DFT results

crystal  space group  case  theory  D(E) averaged from about 0.2 eV below to about 0.2 eV above EF [states/eV per atom]
Nb-Pd compound Nb8Pd  Fmmm  (001) surface plane, 20.6-Å-thick slab  HSE06  0.825